DFT results

Task: estimate the LDA result for YScBi2O8 (space group P2) (remark: doubtful: it includes the strain energy of another functional's geometry).
Answer: E$_{mix}$ (ref. YBiO$_{4}$ and ScBiO$_{4}$, both P2/c) 31.77 meV atom⁻¹